DFT results

Q: What does r2SCAN+rVV10 give for Bi on Se's site in 2H-WSe2 [P63/mmc]?
A: The Q_Bader(Bi), q = 0 is 0.24 e and the Q_Bader(Bi), q = -1 is 0.08 e.

Task: estimate the HSE06 on r2SCAN geometries result for an O atom (neighbours Zn at 1.97 Å (which has 4 O), Zn at 1.99 Å (4 O), Zn at 2.00 Å (4 O), Zn at 2.17 Å (5 O); 2.41 Å from the defect) at interstitial H (charge 0; as H on metal; nearest metals Zn at 1.8 Å, Zn at 1.8 Å, Zn at 2.4 Å, Zn at 3.0 Å and Zn at 3.1 Å) in amorphous In-Zn oxide (In:Zn = 1:3) (remark: a learned potential made the glass; the structure isn't a minimum in HSE06; this form is never the stable one in HSE06).
Answer: atomic s spin population ρs in the PAW sphere 0.005 electrons and p-projected spin density integrated over the atomic PAW sphere 0.172 electrons

Q: What does r2SCAN+rVV10 give for one HCl molecule in borophosphosilicate glass with three B and two P to 14 Si (modelled as Si28B6P4O75) (at one cell's bottleneck, in a ring of 5 Si, 1 B, 1 P and 7 O atoms, centred 2.17 Å from the nearest atom of the undisturbed glass, closest contact H to O 1.82 Å) (remark: not checked against measurements; the glass is a bond-switching model; for the intact gas, which may also react with the glass)?
A: The gas permeation barrier, taken as the maximum insertion energy along the easiest path through the glass with respect to the free gas is 0.94 eV, the percolation barrier for diffusion through the glass, measured from the deepest site is 1.47 eV and the ZPE correction to the permeation barrier is 0.08 eV.

Task: estimate the PBEsol ΔSCF on r2SCAN+rVV10 geometries result for a Si atom (in Cl3Si; bonded to 3 Cl, and to O of the surface) of the adsorbed product of the step O-H* + SiCl4 → O-SiCl3* + HCl on hydroxylated α-Al2O3(0001) surface with 15.3 bridging OH groups per nm² (coverage 0.73 × 10¹⁴ cm⁻²) (remark: not checked against measurements; the product may have lower forms).
Answer: Si 2p3/2 core-level shift with respect to Si bound to 4 Cl atoms in gaseous SiCl4 -2.43 eV

Q: What does binary-encounter-Bethe (BEB) theory on Hartree-Fock orbitals with an ωB97M-V threshold give for gaseous phenol (remark: not checked against measurements)?
A: The electron-impact ionization rate constant (Maxwellian EEDF, Te = 2 eV) is 5.3e-16 m³/s, the electron-impact ionization rate constant (Maxwellian EEDF, Te = 3 eV) is 3.4e-15 m³/s, the electron-impact ionization rate constant (Maxwellian EEDF, Te = 5 eV) is 1.9e-14 m³/s and the electron-impact ionization rate constant (Maxwellian EEDF, Te = 10 eV) is 9.5e-14 m³/s.

Q: What does ωB97M-V/SMD//B3LYP-D4 with no outer waters give for the aqueous equilibrium [Ag(S2O3)(H2O)]⁻ + S2O3²⁻ ⇌ [Ag(S2O3)2]³⁻ + H2O (ligand, in any protonation state: thiosulfate) (remark: this method missed its lab check; the method's mean absolute error on like measurements is 8.1 log units)?
A: The log K for binding at 25 °C is 10.8 and the standard molar Gibbs energy of reaction at 25 °C is -61.8 kJ mol⁻¹.

Q: What does PBEsol on HSE06 geometries give for a magnesium-on-gallium substitution (MgGa) in β-gallium sesquioxide [C2/m] (charge +1, spin 1, on the Ga site with 6 O at a mean 2.00 Å, about C1 symmetry, nucleus: Ga with 4 O at 1.82 to 1.90 Å, 4.3 Å from the atom with the most spin, mean of 2 alike)?
A: The local spin population from Voronoi analysis is -0.002 electrons.

Task: estimate the GGA-PBEsol result for the Ti adatom on Al/Ti-terminated L10 TiAl(101) (bulk-truncated surface) (remark: not checked against measurements; uses lower magnetic states in which it wasn't relaxed).
Answer: E_form^eff (T = 300 °C, vs. bulk crystal at exact stoichiometry) 1.22 eV